La2RhSn4 in Amm2 | r2SCAN | ωp: 3.34 eV | vF,rms: 4.68 ×10⁵ m/s | resistivity–mean free path product (ρλ): 22.0 ×10⁻¹⁶ Ω m² | minimum plasma frequency: 2.10 eV | plasma frequency along the direction where it is highest: 4.00 eV | resistivity–mean free path product along the best axis: 15.1 ×10⁻¹⁶ Ω m²
Sr2RhIr in Amm2 | r2SCAN | K0: 57 GPa
NaScSiS4 in P21/m | r2SCAN | electron band mass: 1.70 m0
MnPS in P21/c | r2SCAN | elastic constant C46: -10.5 GPa
LiAgMgCl4 in Imma | r2SCAN | electron band mass: 0.41 m0
PtAuZn2 in P4/mmm | r2SCAN | width of the energy range where the principal components of Re ε differ in sign: 0.00 eV | absorptive part ε2 of the interband dielectric function averaged from 800 to 2500 nm: 34
Ca2Pd2Au in C2/c | r2SCAN | imaginary part of the interband dielectric function at 3 eV: 8.4 | imaginary part of the interband dielectric function at 5 eV: 5.7
BiFeTaO6 in P42nm | r²SCAN+U | closest Ta–O contact distance: 1.95 angstrom | closest Fe–O contact distance: 2.02 angstrom | closest Bi–O contact distance: 2.19 angstrom
DyIrSi in Pnma | r2SCAN | K0: 155 GPa
KPu3Cl8 in Pm-3m | r²SCAN+rVV10 | heat of formation: -2.44 eV atom⁻¹
CaLaAl3O7 in Cmm2 | r2SCAN | shear modulus: 58.8 GPa | modulus of elasticity in tension: 152 GPa | Poisson ratio: 0.29 | theoretical density: 3.94 g/cm3 | bulk modulus of elasticity: 119 GPa | universal anisotropy: 0.26
CsMoO2(NO3)3 in C2 | r²SCAN shifted to the HSE06 gap | static refractive index n(0): 1.70 | high-frequency dielectric constant ε∞: 2.90 | real part of the complex refractive index at 589 nm: 1.74 | static electronic birefringence: 0.044 | optical birefringence at 589 nm: 0.044 | Abbe number Vd: 31
Dy2Ru3Ga9 in Cmcm | r2SCAN | ωp: 2.39 eV | vF,rms: 2.88 ×10⁵ m/s | resistivity–mean free path product (ρλ): 27.4 ×10⁻¹⁶ Ω m² | minimum plasma frequency: 2.12 eV | plasma frequency along the direction where it is highest: 2.51 eV | resistivity–mean free path product along the best axis: 24.6 ×10⁻¹⁶ Ω m²
Ba2PdNbO6 in Fm-3m | r2SCAN | volume-normalised absorption cross-section of a small spherical particle in water over 400–700 nm: 5.2 μm²/μm³ | volume-normalised absorption cross-section of a small spherical particle in water over 700–1350 nm: 19 μm²/μm³
KMn5Se8 in C2/m | r2SCAN | closest Mn–Se contact distance: 2.53 angstrom | closest K–Se contact distance: 3.47 angstrom
RaLaCrTiO6 in F-43m | HSE06 | calculated minimum direct energy gap: 3.53 eV | calculated band gap with SOC: 3.38 eV